PBEsol on rescaled r²SCAN geometries predicts that a freestanding 2.9 nm thick membrane with (100) surface orientation, made of intermetallic CuAl2 [I4/mcm, tetragonal] (29 atomic planes, both surfaces truncated at the Al plane 1.09 Å above the next Al plane, current in the [010] direction at 300 K) (remark: not checked against measurements) has a ballistic conductance divided by width (G_b/W) of 28.3 G₀/nm, a specific ballistic conductance G_b/A of 0.756 ×10¹⁵ S/m², a ballistic conductance per unit area relative to bulk of 0.792 and a conductivity relative to bulk at the same constant relaxation time of 0.662. r2SCAN meta-GGA predicts that a free-standing 0.43 nm thick (0001) film of Os [P63/mmc] (2 atomic layers, 300 K, current along [11-20]) (remark: not checked against measurements) has a ballistic conductance divided by width (G_b/W) of 9.39 G₀/nm, a specific ballistic conductance G_b/A of 1.69 ×10¹⁵ S/m², a ballistic conductance per unit area relative to bulk of 1.43 and a conductivity relative to bulk at the same constant relaxation time of 1.08. PBEsol on rescaled r²SCAN geometries predicts that a free-standing 1.07 nm thick (111) film of NiAl [Pm-3m] (13 atomic layers, both faces Al-terminated, with 7.1 Cl atoms/nm² adsorbed in an ordered layer on the top face, 300 K, current along [1-21]) (remark: not checked against measurements) has a ballistic conductance divided by width (G_b/W) of 9.53 G₀/nm, a specific ballistic conductance G_b/A of 0.687 ×10¹⁵ S/m², a ballistic conductance per unit area relative to bulk of 0.655, a conductivity relative to bulk at the same constant relaxation time of 0.511 and a ballistic conductance normalized to the clean-film value in the same crystallographic direction of 1.01. r2SCAN meta-GGA gives a freestanding 0.72 nm thick membrane with (100) surface orientation, made of Cu [Fm-3m, cubic] (slab of 4 atomic layers, ordered O adlayer (7.8 atoms/nm²) on the top surface, 300 K, transport along [001]) (remark: not checked against measurements) a ballistic conductance divided by width (G_b/W) of 6.68 G₀/nm, a specific ballistic conductance G_b/A of 0.724 ×10¹⁵ S/m², a ballistic conductance per unit area relative to bulk of 0.654, a conductivity relative to bulk at the same constant relaxation time of 0.546 and a ballistic conductance normalized to the clean-film value in the same crystallographic direction of 0.645.